Calculated properties

crystal; space group; theory; r2SCAN gap with SOC [eV]
Ra2UO2(PO4)2; C2/m; r2SCAN+SOC; 2.34
F14O10Re4Xe3; P-1; r2SCAN+SOC; 2.05
C10H18N4O6; P-1; r2SCAN+SOC; 4.69
ordered Na0.5Li0.5YCl4; Cmmm; r2SCAN+SOC; 4.37